DFT results

LDA (VWN) gives FeNi2Ge in No. 123 (ε_biax = -2% in the (001) plane) (remark: not the ground state) a density of states within about 0.2 eV of the Fermi level of 0.834 states/eV per atom, a mean Fermi velocity of 1.712 10⁵ m/s, a spin polarisation near the Fermi level of -73.29 % and a largest spin moment on one atom of 1.842 μB.